Sr2NiAg in Amm2
functional: r²SCAN
ρλ figure of merit along the worst transport axis: 37.0 ×10⁻¹⁶ Ω m²

YCoC2 in Amm2
functional: r²SCAN
ρλ figure of merit along the worst transport axis: 34.5 ×10⁻¹⁶ Ω m²

Y6SiS4 in Cmcm
functional: r²SCAN
ρλ figure of merit along the worst transport axis: 29.1 ×10⁻¹⁶ Ω m²
transport spin polarization P_t: -5 %

Zr4ZnGeC2 in P-6m2
functional: r²SCAN
ρλ figure of merit along the worst transport axis: 90.8 ×10⁻¹⁶ Ω m²